Within r²SCAN+rVV10, antiperovskite AuORb3 (Pm-3m, cubic) is found to have a shear modulus of 11 GPa and an E-modulus of 28 GPa. La2Mo6S9 (P-1) was studied in HSE06, where its calculated electronic band gap equals 1.75 eV. Within DD-r²SCANH, γ-AlLiO2 is found to have a calculated electronic band gap of 8.89 eV. Within r²SCAN, CuPt4W2 (I4/mmm, tetragonal) is found to have a shear modulus of 114 GPa and an E-modulus of 299 GPa. Zn5In4As4Te5 (Imm2) was studied in HSE06, where its calculated electronic band gap equals 1.32 eV. The (101) surface plane of As3Mg2PSi2 (C2, monoclinic) was studied in r²SCAN, where its E_surf equals 0.79 J/m^2. Ac2NTe (P4/nmm, tetragonal) was studied in PBEsol, where its volumetric mass density equals 8.74 g/cm^3, its ΔE vs. competing phases equals 14 meV per atom and its density of states at the Fermi level equals 0.49 per eV per atom. Within r²SCAN, the (10-12) surface of Co2NbAl (P63/mmc) is found to have an E_surf of 2.51 J/m^2. BaCu2F2SeSrTe (P4/nmm, tetragonal) was studied in HSE06, where its calculated electronic band gap equals 2.17 eV. Within r²SCAN+rVV10, ZrOSe (P213) is found to have a cell volume per atom of 16.5 Å³/atom. Within r²SCAN+rVV10, CdSn4Te5 (R-3m, rhombohedral) is found to have a volumetric mass density of 6.60 g/cm^3, an energy of cohesion of 3.08 eV per atom and a density of states at the Fermi level of 0.012 per eV per atom. GeMn8 (Cmcm, orthorhombic) was studied in r²SCAN, where its B0 equals 78 GPa. Within PBEsol, BPd6Y2 (R-3m, rhombohedral) is found to have a volumetric mass density of 9.67 g/cm^3, a ΔE vs. competing phases of -65 meV per atom and a density of states at the Fermi level of 0.38 per eV per atom. BiInO3 (R3c, rhombohedral) was studied in r²SCAN, where its net magnetization equals 0.00 μ_B/atom. Within r²SCAN, Al3MnNbSc (P6_3mc, hexagonal) is found to have a volumetric mass density of 4.56 g/cm^3, a ΔE vs. competing phases of 27 meV per atom, an energy of cohesion of 4.49 eV per atom and a density of states at the Fermi level of 0.50 per eV per atom. Within a fit to the RPA's screening (on r²SCAN's bands), normal spinel Al2MgO4 is found to have a range-separation parameter of 1.47 Å⁻¹.